{"compound": "amorphous InGaZnO4 (cooled at 3 K/ps)", "system": "Ga atom (bonded to 5 O; 2.67 Å from the defect) at an O vacancy (charge 0; the missing O was bonded to 1 In, 1 Ga and 2 Zn; nearest metals Zn at 1.4 Å, Zn at 1.7 Å, In at 2.3 Å, Ga at 2.7 Å and Ga at 3.1 Å)", "method": "LAK on r2SCAN geometries", "remark": "such values missed their lab check; a learned potential made the glass; includes a lasting rearrangement of the glass", "⁷¹Ga C_Q [MHz]": 15.2}